First-principles data

An Al atom (in C4H10Al; bonded to 2 C, and to O of the surface) of reacted AlEt3 (split into C4H10Al (on O) and C2H5 (on Si)) on amorphous SiO2 with 4.1 OH groups/nm² (coverage 0.69 per nm²) was studied in r2SCAN+rVV10 (remark: one small patch, and a learned potential made the glass; the surface is metastable, as it has a lower form; other products may be lower), where its d_min(Al–C) equals 1.95 angstrom, its largest bond length d(Al–C) equals 1.96 angstrom, its Al–O bond length to the surface equals 1.73 angstrom and its height relative to the topmost heavy atom of the surface before adsorption equals 0.4 angstrom.